Computed values

Bi2Al2ZnZr11Ba2 in I4/mmm, #139 by r2SCAN → density 6.66 g/cm³, energy above competing phases 73 meV/atom, cohesive energy 4.81 eV/atom, states at Fermi level 0.80 per eV per atom
K3Sc4Te8 in C2/m by r2SCAN+rVV10 → density 4.55 g/cm³, cohesive energy 4.03 eV/atom, states at Fermi level 0.196 per eV per atom
WHf2Si2 in P4/mbm, #127 by r2SCAN → density 12.01 g/cm³, energy above competing phases -8 meV/atom, cohesive energy 6.75 eV/atom, states at Fermi level 0.25 per eV per atom
BaLaPd4GeSi3 in P4/nmm by r2SCAN → density 7.09 g/cm³, energy above competing phases 33 meV/atom, cohesive energy 4.84 eV/atom, states at Fermi level 0.47 per eV per atom
AgTm6Te2 in P-62m, #189 by r2SCAN → density 9.71 g/cm³, energy above competing phases 45 meV/atom, states at Fermi level 0.89 per eV per atom
Al3DyC3 in Pbca, #61 by r2SCAN+rVV10 → density 5.33 g/cm³, energy above competing phases -106 meV/atom
Sm3Sc(HO2)(SeO4)4(OH)3·4H2O in P1, #1 by r2SCAN+rVV10 → density 4.16 g/cm³, energy above competing phases 26 meV/atom
Zr3Mg2N5 in C2/m, #12 by r2SCAN → density 5.66 g/cm³, cohesive energy 6.12 eV/atom, states at Fermi level 0.154 per eV per atom
Mo3SClF23 in P1 by optB86b-vdW → density 3.11 g/cm³
ZnRu2Ce3N in Fd-3m, #227 by PBEsol → density 9.48 g/cm³, energy above competing phases 141 meV/atom, states at Fermi level 1.04 per eV per atom
CsRb3V4F12 in P63/mmc by r2SCAN+U → density 4.17 g/cm³, energy above competing phases 48 meV/atom
FeLiSb2O7 in Pnna, #52 by r2SCAN+U → density 5.82 g/cm³, energy above competing phases 14 meV/atom
V8Ti7SiO28 in P1, #1 by r2SCAN+U → density 3.82 g/cm³, energy above competing phases 84 meV/atom
Th2NiSi4Te2 in I4/mmm by r2SCAN → density 7.38 g/cm³, energy above competing phases 153 meV/atom, cohesive energy 5.12 eV/atom, states at Fermi level 0.25 per eV per atom
Sc6Ge2CSe3 in C2/m, #12 by r2SCAN → density 4.71 g/cm³, energy above competing phases 57 meV/atom, cohesive energy 5.28 eV/atom, states at Fermi level 0.13 per eV per atom
ordered In1.25Al0.75Te3 in P1, #1 by r2SCAN+rVV10 → density 5.25 g/cm³, energy above competing phases 7 meV/atom, cohesive energy 3.18 eV/atom
SnBa3S5 in I4/mcm, #140 by r2SCAN → density 4.41 g/cm³, energy above competing phases 28 meV/atom, cohesive energy 4.50 eV/atom
GeS in Cmcm by r2SCAN+rVV10 → density 3.63 g/cm³, energy above competing phases 28 meV/atom, cohesive energy 3.84 eV/atom; vs experimental value: GeS (Pnma): cohesive energy 715 kJ/mol (heats of formation); GeS (amorphous): density 3.31 g/cm³
SnGaLuBa2O3 in P4/nmm, #129 by r2SCAN → density 6.85 g/cm³, energy above competing phases 9 meV/atom, cohesive energy 5.29 eV/atom, states at Fermi level 0.07 per eV per atom
Hf12C8As5 in P-6m2, #187 by r2SCAN → density 11.60 g/cm³, energy above competing phases 51 meV/atom, cohesive energy 7.09 eV/atom, states at Fermi level 0.35 per eV per atom
HfThCu7Ba16Te7O48 in Amm2, #38 by r2SCAN+U → density 7.00 g/cm³, energy above competing phases 27 meV/atom
Cr5O12 in Pbcn, #60 by r2SCAN+U → density 3.12 g/cm³, energy above competing phases -7 meV/atom
actinium phosphide (AcP) in R-3m, #166 by r2SCAN → density 6.79 g/cm³, energy above competing phases 48 meV/atom, cohesive energy 5.17 eV/atom
TiCd2O4 in Pnma, #62 by r2SCAN → density 5.68 g/cm³, cohesive energy 4.71 eV/atom